Calculated properties

α-PdCl2(110) slab, ligand transfer Cl* + Hacac → acac* + HCl, which hands acac to a top Pd atom (originally bonded to 4 Cl), 1.55 nm² cell by rev-vdW-DF2//r2SCAN+rVV10 (remark: r2SCAN+rVV10 missed its lab check on barriers; a lower path may exist; the saddle may be that of another motion) => barrier height measured from the adsorbed state 2.25 eV, TS energy relative to separated reactants 1.72 eV, energy barrier of the back reaction from an intermediate 0.06 eV